DFT results

formula	symmetry	theory	result
Sr4As2HBr	#166	TPSS	direction-averaged hole mass mh (harmonic mean) 0.788 m0
HgSn2Se2Te	#156	PET-OMAD-S (machine-learned potential)	modulus of rigidity (Hill average) 5.28 GPa; E_Hill 15.31 GPa; elastic stiffness coefficient c11 69.37 GPa; elastic stiffness coefficient c12 48.35 GPa; elastic stiffness coefficient c13 50.02 GPa; elastic stiffness coefficient c33 50.40 GPa